Calculated properties

Task: estimate the r2SCAN+rVV10 result for Ti2O (01-11) (P-3m1) on top of Cu2ZnGeSe4 (001) (I-42m) (remark: this method failed a lab check: work of separation).
Answer: ideal work of separation 1.88 J/m^2